Calculated properties

LaLuO3 (lanthanum lutetium oxide) [P2/c]
functional: SevenNet-0 (machine-learned potential)
E_form: -3.5 eV per atom

AgSc3As2Te2 [P-4m2]
functional: DFT (PBEsol)
E_form: -0.7 eV per atom

La3FeAl2O9 [Cmmm]
functional: DFT (PBEsol)
remark: doubtful
E_form: -3.1 eV per atom

K2GaBSe4 [Ama2]
functional: PET-MAD-S 1.6 (machine-learned potential)
E_form: -0.9 eV per atom

CdZnSi2O6 [P3m1]
functional: DFT-LDA
remark: doubtful: it includes the strain energy of another functional's geometry
E_form: -1.9 eV per atom

TiMnCo4 [F-43m]
functional: r2SCAN meta-GGA
remark: doubtful
E_form: -0.2 eV per atom

Ir7Mn2 [P-31m]
functional: HSE06 hybrid DFT
remark: not the ground state; doubtful
E_form: -0.2 eV per atom

Hf3Rh2PdAl3 [P-62m]
functional: SevenNet-0 (machine-learned potential)
remark: doubtful: it relaxed to a cell whose proportions differ from the given one's by over 8%
E_form: -0.9 eV per atom